First-principles data

optB88-vdW gives HfSSe in P3m1 an enthalpy of formation of -1.66 eV/atom. revPBE gives LaMn₂Ge₂ in I4/mmm (ferromagnetic) (remark: doubtful: it includes the strain energy of another functional's geometry) an enthalpy of formation of -0.42 eV/atom. PBE+U gives Ag₂FeSiO₄ in Pc an enthalpy of formation of -1.70 eV/atom. r²SCAN gives ordered InP₀.₇₅As₀.₂₅ in I4̄2m an enthalpy of formation of -0.37 eV/atom. GGA-PBE predicts that LiCrSi2O6 in C2/c (spins ferromagnetic) has an enthalpy of formation of -2.48 eV/atom. r²SCAN gives YSc7N8 in P2/m (remark: doubtful: it includes the strain energy of another functional's geometry) an enthalpy of formation of -2.16 eV/atom. DFT-LDA predicts that Hf4Ti3N7 in C2/m (remark: doubtful: it includes the strain energy of another functional's geometry) has an enthalpy of formation of -2.15 eV/atom. DFT-LDA gives TiAg3 in Pm-3m an enthalpy of formation of 0.21 eV/atom. LAK predicts that SnSi₂ in Imm2 has an enthalpy of formation of 0.16 eV/atom. SCAN gives TaSbO₅ in Amm2 an enthalpy of formation of -2.24 eV/atom. rVV10 predicts that HfSiCSn in R3m has an enthalpy of formation of 0.26 eV/atom. PBE+D3(BJ) gives NaLi₂F₃ in Immm (remark: doubtful: it includes the strain energy of another functional's geometry) an enthalpy of formation of -2.95 eV/atom.